Calculated properties

[DFT-r2SCAN] HfLaN2 (R-3m): principal EFG component Vzz at the La site = -24.1 ×10²¹ V/m², asymmetry parameter of the electric field gradient at La = 0.00, magnitude of the La quadrupole coupling constant = 120 MHz, highest nuclear quadrupole resonance frequency of lanthanum = 25.7 MHz, principal EFG component Vzz at the Hf site = 7.97 ×10²¹ V/m², asymmetry parameter of the electric field gradient at Hf = 0.00
[DFT-r2SCAN] Rh2Zn3Ga2 (C2/m): principal EFG component Vzz at the Rh site = -3.31 ×10²¹ V/m², asymmetry parameter of the electric field gradient at Rh = 0.82, principal EFG component Vzz at the Ga site = -3.52 ×10²¹ V/m², asymmetry parameter of the electric field gradient at Ga = 0.99, magnitude of the Ga quadrupole coupling constant = 14.6 MHz, highest nuclear quadrupole resonance frequency of gallium = 8.38 MHz
[r2SCAN+rVV10] BiAg2GeS4 (Pmn21): principal EFG component Vzz at the Ag site = 8.26 ×10²¹ V/m², asymmetry parameter of the electric field gradient at Ag = 0.43, principal EFG component Vzz at the Bi site = -104 ×10²¹ V/m², asymmetry parameter of the electric field gradient at Bi = 0.30, magnitude of the Bi quadrupole coupling constant = 1064 MHz, highest nuclear quadrupole resonance frequency of bismuth = 176 MHz
[DFT-r2SCAN] AgPtSr (P21/c): principal EFG component Vzz at the Sr site = -4.78 ×10²¹ V/m², asymmetry parameter of the electric field gradient at Sr = 0.57, magnitude of the Sr quadrupole coupling constant = 35.2 MHz, highest nuclear quadrupole resonance frequency of strontium = 5.71 MHz, principal EFG component Vzz at the Ag site = 11.2 ×10²¹ V/m², asymmetry parameter of the electric field gradient at Ag = 0.64
[r2SCAN+rVV10] C7H7IO3 (P21/c): principal EFG component Vzz at the I site = 107 ×10²¹ V/m², asymmetry parameter of the electric field gradient at I = 0.02, magnitude of the I quadrupole coupling constant = 1773 MHz, highest nuclear quadrupole resonance frequency of iodine = 532 MHz
[DFT-r2SCAN] Sc3Cu2KSe6 (C2/m): principal EFG component Vzz at the K site = -1.62 ×10²¹ V/m², asymmetry parameter of the electric field gradient at K = 0.48, magnitude of the K quadrupole coupling constant = 2.37 MHz, highest nuclear quadrupole resonance frequency of potassium = 1.23 MHz, principal EFG component Vzz at the Cu site = 2.07 ×10²¹ V/m², asymmetry parameter of the electric field gradient at Cu = 0.82
[DFT-r2SCAN] VNiRh2 (P4/mmm): principal EFG component Vzz at the V site = -1.01 ×10²¹ V/m², asymmetry parameter of the electric field gradient at V = 0.00, magnitude of the V quadrupole coupling constant = 1.27 MHz, highest nuclear quadrupole resonance frequency of vanadium = 0.272 MHz, principal EFG component Vzz at the Ni site = -1.40 ×10²¹ V/m², asymmetry parameter of the electric field gradient at Ni = 0.00
[DFT-r2SCAN] LaPd2InGa2 (P-3m1): principal EFG component Vzz at the La site = -0.32 ×10²¹ V/m², asymmetry parameter of the electric field gradient at La = 0.00, magnitude of the La quadrupole coupling constant = 1.60 MHz, highest nuclear quadrupole resonance frequency of lanthanum = 0.343 MHz, principal EFG component Vzz at the Pd site = 0.61 ×10²¹ V/m², asymmetry parameter of the electric field gradient at Pd = 0.00